Q: What does DFT-r2SCAN give for an O atom (bonded to 2 In and 1 Zn; to 2 In, 1 Ga and 1 Zn without the defect; 2.51 Å from the defect) at an O vacancy (charge +2; the missing O was bonded to 2 In and 2 Ga; nearest metals Ga at 2.2 Å, In at 2.3 Å, Ga at 2.3 Å, In at 2.7 Å and Zn at 3.0 Å) in amorphous InGaZnO₄ (a-InGaZnO₄) (remark: not checked against measurements; a learned potential made the glass; includes a lasting rearrangement of the glass; without the cell's charged background, about 0.2 eV higher per unit of positive charge; with the core hole its sign may differ)?
A: The initial-state chemical shift of the O 1s binding energy from its mean in the defect-free film is -0.03 eV and the initial-state contribution to the O 1s binding energy shift, referenced to the same atom with no defect present is -0.29 eV.